Calculated properties

Crystal, Theory, Result
In knocked out of InAs at −0.5% strain, PBEsol Born-Oppenheimer dynamics, TDE 7.61 eV
recoiling cadmium atom in +1%-strained GaP, "Our DFT code (PBE, frozen lattice)", TDE 8.72 eV; electron threshold energy for knock-on displacement 336 keV; Frenkel pair energy 6.91 eV; barrier height for the return path 1.81 eV
recoiling tin atom in −1.1%-strained InSb, VASP (LDA), TDE 7.25 eV; electron threshold energy for knock-on displacement 302 keV; barrier height for the return path 0.826 eV; ΔV_rel of the defect pair -25.9 Å³
Hg knocked out of InAs at −1% strain, VASP (LDA), TDE 6.82 eV; electron threshold energy for knock-on displacement 437 keV; barrier height for the return path 0.300 eV; ΔV_rel of the defect pair -17.7 Å³
recoiling indium atom in +2%-strained GaP, PBEsol Born-Oppenheimer dynamics, TDE 9.57 eV
recoiling mercury atom in −1.72%-strained InP, VASP (LDA), TDE 8.58 eV; electron threshold energy for knock-on displacement 520 keV; Frenkel pair energy 3.74 eV; ΔV_rel of the defect pair -14.2 Å³
recoiling indium atom in +2%-strained GaAs, PBEsol Born-Oppenheimer dynamics, TDE 8.02 eV
Tl displaced from its lattice site in GaAs, VASP (LDA), TDE 12.0 eV; electron threshold energy for knock-on displacement 673 keV; barrier height for the return path 0.239 eV; ΔV_rel of the defect pair -3.30 Å³